First-principles data

| formula | system | functional | remark | log10 of the backward rate constant in s⁻¹ (300 °C, per site at unit coverages) |
|---|---|---|---|---|
| the reaction Ru(Cp)* → Ru(cyclo[CCHCHCHCH])* + H* on Ru(0001) precovered with 3.9 O per nm² | 1.02 nm² cell | harmonic transition-state theory on r2SCAN+rVV10//rev-vdW-DF2 | the same calculation in rev-vdW-DF2 missed its lab check on clean surfaces' barriers; an adsorbate's ring lies on the surface, and has nearly left its metal | 9.7 |
| surface reaction SiH3CH3* → SiH2CH3* + H* on CsCl-type RuSi (110), Ru/Si-terminated, carrying 14.4 Si per nm² beforehand | supercell area of 0.97 nm² | harmonic transition-state theory on optB88-vdW//rev-vdW-DF2 | the same calculation in rev-vdW-DF2 missed its lab check on clean surfaces' barriers; the surface itself rearranges | 1.1 |
| dissociation of adsorbed H2 into 2 H adatoms on Ir(211) at a Cp coverage of 2.2 nm⁻² | supercell area of 1.82 nm² | harmonic transition-state theory on RPBE//rev-vdW-DF2 | the saddle is mainly another motion than the bond's breaking | 3.7 |